Calculated properties

molybdenum ferrite (Fe₂MoO₄) (space group Imm2)
functional: r²SCAN
formation energy: -1.64 eV atom⁻¹

Be₄KP₃ (space group P4/mmm)
functional: r2SCAN+rVV10
shear modulus: 42.4 GPa
Young's modulus (Y): 102 GPa